Calculated properties

We ran SevenNet-0 (machine-learned potential) on Al₂SeSTe [Cc, No. 9] and found that its elastic Debye temperature is 214.4 K. We ran DFT-r2SCAN on NiCa₂O₄ [Fd-3m, No. 227] and found that its computed band gap is 0.0 eV. We ran DFT (LDA) on an Ag₄CoSc₅(110) slab [P4/mmm, No. 123] (6.9 Å slab) and found that its density of states within about 0.2 eV of the Fermi level is 1.031 states/eV per atom and its largest spin moment on one atom is 0.004 μB. We ran DFT-r2SCAN on Sn on the Ge site in Sc₂Ge [P4/nmm, No. 129] (substituted fraction x = 1/8) and found that its substitution energy is 0.5 eV.